r²SCAN on HSE06 geometries predicts that the P–vacancy pair (E center) (Va(Ge)–P(Ge)) in diamond-cubic germanium in Fd-3m (at the measured lattice, charge 0, spin 1/2, about Cs symmetry, nucleus: Ge with 4 Ge at 2.45 to 2.46 Å, 4.16 Å from the atom with the most spin) (remark: probably depends on the cell's size; sensitive to the k-mesh; rough, as it's sensitive to the k-mesh; the isotropic part lacks core polarization) has a ⁷³Ge isotropic HF parameter a of -7.15 MHz and a ⁷³Ge dipolar hyperfine constant T (A∥ = a_iso + 2T) of -2.16 MHz.